Computed values

| crystal | space group | method | N(E) within ~0.2 eV of E_F [states/eV per atom] | Fermi velocity averaged over the Fermi surface [10⁵ m/s] |
|---|---|---|---|---|
| tetragonal ZrAg2 | I4/mmm, tetragonal | r2SCAN | 0.526 | 2.475 |